First-principles data

Within r²SCAN, Ruddlesden-Popper Sr3Cr2O7 [I4/mmm] is found to have a magnetization M of 0.0 μB/atom.
Co<sub>2</sub>NiSbO<sub>6</sub> [R3] was studied in r²SCAN, where its magnetization M equals 0.1 μB/atom.
SrPbMnO4 [I4mm] was studied in r²SCAN+rVV10, where its magnetization M equals 0.0 μB/atom.
NaAlF4 [Cmcm] was studied in HSE, where its magnetization M equals 0.0 μB/atom.
Within r²SCAN+rVV10, V<sub>2</sub>MgO<sub>5</sub> [Cmcm] is found to have a magnetization M of 0.0 μB/atom.
Within HSEsol, CdLi<sub>2</sub>SiSe<sub>4</sub> [I-4] is found to have a magnetization M of 0.0 μB/atom.
Ti<sub>2</sub>BiKO<sub>6</sub> [P4/mmm] was studied in r²SCAN+U, where its magnetization M equals 0.0 μB/atom.
FeCuS<sub>2</sub> [Fmm2] was studied in r²SCAN, where its magnetization M equals 0.0 μB/atom.